Computed values

## bare molybdenum(110), HfCl4 adsorbed on a full inhibitor layer of (dimethylamino)trimethylsilane (bound by SiMe3(NMe2) → SiC5H14N* + ½ H2; 2.0 per nm²), less one molecule per cell,, 1.54 nm² cell
optB88-vdW//r2SCAN+rVV10 results
remark: not checked against measurements
molecular adsorption energy (negative if bound): -3.12 eV

## a-Al$_2$O$_3$ with a surface OH coverage of 7.2 per nm², MoOF4 adsorbed on a full inhibitor layer of (dimethylamino)trimethylsilane (bound by SiMe3(NMe2) + H* → SiC3H9* + C2H7N; 2.7 per nm²), less one molecule per cell,, 1.11 nm² cell, gas at 10 Pa
transition-state theory on r2SCAN+rVV10 results
remark: not checked against measurements; one patch of a glass that a learned potential made; the slab has a lower form; with estimated vibrations
log10 of the equilibrium fractional coverage by the intact molecule, ignoring reactions (400 °C): -2.5

## 4H-SiC, F–B defect pair (F$_{\mathrm{C}}$–B$_{\mathrm{C}}$), 4H polytype, charge +1, spin 1/2, on the quasi-cubic site of C and the quasi-cubic site of C, about C1 symmetry, nucleus: Si with 4 C at 1.87 to 1.90 Å, 3.12 Å from the atom with the most spin
PBEsol on HSE06 geometries results
remark: this charge is never the stable one
net spin on the atom (in its Voronoi cell): 0.018 electrons

## first transition state in the aqueous cleavage of the Si-C bond of Si(OH)3-CH(SiH3)2 (a cluster model of SiC or SiCO) by HF, 3 further explicit waters, etchant at 1 mol/L, associative path; at this point: Si-F forms
B3LYP-D4/C-PCM results
Si-C distance (bond to the leaving group): 1.869 Å
magnitude of the imaginary frequency: 156 cm-1
Si-F distance (forming bond): 2.179 Å
angle between the forming bond and the bond to the leaving group: 83 degrees